Simulation summary

When the (0 0 1) face of CsSe2V [C2/c] (10.6 Å thin film) is calculated with r2SCAN+D3(BJ)-ATM, the EA is 3.93 eV.
When the (001) surface of FeTi2O5 [Cmcm] (15.0 Å film) is calculated with r2SCAN, the EA is 3.32 eV.
When the (1 1 1) face of vacancy-ordered double perovskite cesium tellurium chloride (12.0 Å thin film) is calculated with optB88-vdW, the EA is 3.55 eV.
We ran LDA on the (0 1 0) face of AgAuK2O4 [Amm2] (4.3 Å thin film) and found that its EA is 2.98 eV.
When the (0 1 0) face of CRb [Pnma] (11.7 Å thin film) is calculated with HISS+SOC, the EA is 0.61 eV.
When the (11-20) face of ordered Cd0.75Zn0.25S0.25Te0.75 [R3m] (11.0 Å thin film) is calculated with HSE06, the EA is 3.76 eV.
We ran LDA on the (001) surface of CsBH4 [F-43m] (3.6 Å film) and found that its EA is 1.27 eV.
We ran PBEsol on the (11-20) face of ordered Mg0.5Cd0.5S0.5Te0.5 [R3m] (4.3 Å thin film) and found that its EA is 3.37 eV.
When a free-standing 2D crystal of Mo3S2Se3Te [Cm] (1-layer) is calculated with r2SCAN+D3(BJ) (remark: doubtful), the EA is 3.64 eV.
When a free-standing 2D crystal of nickel disulfide (NiS2) [P2_1/c] (2 monolayers) is calculated with LDA, the EA is 4.91 eV.
We ran r2SCAN on the (0 1 0) face of imiterite (Ag2HgS2) [P2_1/c] (15.7 Å thin film) and found that its EA is 4.76 eV.
We ran r2SCAN+D3(BJ) on a free-standing 2D crystal of stibnite (antimony sulfide) (2 monolayers) and found that its EA is 4.06 eV.
When the (11-20) face of BaBeHP [P3m1] (6.0 Å thin film) is calculated with vdW-DF3-opt1, the EA is 2.72 eV.
When the (1 0 1) face of Cl4K2O2Os [I4/mmm] (10.8 Å thin film) is calculated with r2SCAN, the EA is 4.36 eV.
When a (11-20)-cut slab of BaCdOS (ca. 8 Å thick, in the ordered crystal's own setting, outermost Ba sites occupied by Sr) is calculated with r2SCAN, the EA is 2.57 eV.
When the (1 1 0) face of Cu3InO2 [Cmce] (9.2 Å thin film) is calculated with PBEsol, the EA is 4.18 eV.
When the (100) surface of HgZn4Te5 [I-4m2] (8.7 Å film) is calculated with r2SCAN, the EA is 3.67 eV.
When the (1 0 0) face of ordered Mg0.4Cd0.2Zn0.4Se [Imm2] (8.2 Å thin film) is calculated with LDA, the EA is 4.20 eV.
We ran HISS on the (11-20) face of Cl6KMgSb [P312] (13.4 Å thin film) and found that its EA is 3.03 eV.
We ran HLE16 on the (1 1 0) face of BaI2O6 [C2/c] (12.3 Å thin film) and found that its EA is 4.10 eV.
When the (0 1 0) face of Ga2NP [Cm] (3.5 Å thin film) is calculated with r2SCAN+rVV10, the EA is 3.14 eV.
We ran MS1 on the (11-20) face of ordered In0.2Al0.8As0.2Sb0.8 [R3m] (6.5 Å thin film) and found that its EA is 4.76 eV.
We ran rVV10 on a free-standing 2D crystal of ClSbSe [R-3m] (1-layer) (remark: doubtful) and found that its EA is 5.58 eV.
When a free-standing 2D crystal of Hf3S4Se2 [P31m] (4 monolayers) is calculated with vdW-DF3-opt2 (remark: doubtful), the EA is 5.24 eV.